r2SCAN predicts that AgZn3 (space group Pmmn) has a unscreened plasma energy of free electrons of 8.40 eV, a least unscreened plasma energy over polarisations of 7.64 eV, a lowest plasmon of 11.40 eV, a plasmonic quality −ε1/ε2 at 633 nm of 0.08, a sunlight absorbed by an opaque piece of 25 % and a daylight through a 10 nm film of 14 %. r2SCAN gives Y3S4 (space group Cmmm) a unscreened plasma energy of free electrons of 3.67 eV, a least unscreened plasma energy over polarisations of 3.14 eV, a lowest plasmon of 1.62 eV, a width of clear window above plasmon of 1.67 eV, a sunlight absorbed by an opaque piece of 63 % and a daylight through a 10 nm film of 90 %. r2SCAN predicts that SrRh4As3 (space group P4/mmm) has a unscreened plasma energy of free electrons of 3.63 eV, a least unscreened plasma energy over polarisations of 3.06 eV, a lowest plasmon of 17.14 eV, a plasmonic quality −ε1/ε2 at 633 nm of 0.07, a sunlight absorbed by an opaque piece of 46 % and a daylight through a 10 nm film of 27 %. r2SCAN+rVV10 gives NiCoS4 (space group P2/m) a unscreened plasma energy of free electrons of 3.56 eV, a least unscreened plasma energy over polarisations of 2.80 eV, a lowest plasmon of 22.78 eV, a sunlight absorbed by an opaque piece of 46 %, a daylight through a 10 nm film of 23 % and a width of hyperbolic range of 0.00 eV. r2SCAN gives AgAuSn (space group R-3m) a unscreened plasma energy of free electrons of 5.65 eV, a least unscreened plasma energy over polarisations of 4.61 eV, a lowest plasmon of 11.15 eV, a plasmonic quality −ε1/ε2 at 633 nm of 0.58, a sunlight absorbed by an opaque piece of 34 % and a daylight through a 10 nm film of 31 %. r2SCAN predicts that CaPd2In5 (space group Immm) has a unscreened plasma energy of free electrons of 4.98 eV, a least unscreened plasma energy over polarisations of 4.57 eV, a lowest plasmon of 11.83 eV, a plasmonic quality −ε1/ε2 at 633 nm of 0.65, a sunlight absorbed by an opaque piece of 32 % and a daylight through a 10 nm film of 23 %. r2SCAN predicts that NbWB2 (space group Pmc21) has a unscreened plasma energy of free electrons of 5.80 eV, a least unscreened plasma energy over polarisations of 5.46 eV, a plasmonic quality −ε1/ε2 at 633 nm of 0.04, a sunlight absorbed by an opaque piece of 38 %, a daylight through a 10 nm film of 25 % and a width of hyperbolic range of 0.00 eV. r2SCAN gives Ti5Ta2Mo5 (space group C2/m) a unscreened plasma energy of free electrons of 4.02 eV, a least unscreened plasma energy over polarisations of 3.02 eV, a lowest plasmon of 11.46 eV, a plasmonic quality −ε1/ε2 at 633 nm of 0.10, a sunlight absorbed by an opaque piece of 36 % and a daylight through a 10 nm film of 18 %. r2SCAN gives Li8CdTl3 (space group Cm) a unscreened plasma energy of free electrons of 5.18 eV, a least unscreened plasma energy over polarisations of 4.46 eV, a lowest plasmon of 10.19 eV, a plasmonic quality −ε1/ε2 at 633 nm of 0.82, a sunlight absorbed by an opaque piece of 33 % and a daylight through a 10 nm film of 43 %. r2SCAN+rVV10 predicts that RhGeSe4 (space group C2/m) has a unscreened plasma energy of free electrons of 3.03 eV, a least unscreened plasma energy over polarisations of 1.88 eV, a lowest plasmon of 20.64 eV, a sunlight absorbed by an opaque piece of 53 %, a daylight through a 10 nm film of 24 % and a width of hyperbolic range of 0.00 eV. r2SCAN gives Ba2Pt3InSn4 (space group P-4m2) a unscreened plasma energy of free electrons of 4.48 eV, a least unscreened plasma energy over polarisations of 3.22 eV, a lowest plasmon of 11.72 eV, a plasmonic quality −ε1/ε2 at 633 nm of 0.35, a sunlight absorbed by an opaque piece of 42 % and a daylight through a 10 nm film of 35 %. r2SCAN predicts that CaMg5In6 (space group Immm) has a unscreened plasma energy of free electrons of 7.10 eV, a least unscreened plasma energy over polarisations of 6.84 eV, a lowest plasmon of 11.74 eV, a plasmonic quality −ε1/ε2 at 633 nm of 1.1, a sunlight absorbed by an opaque piece of 19 % and a daylight through a 10 nm film of 19 %.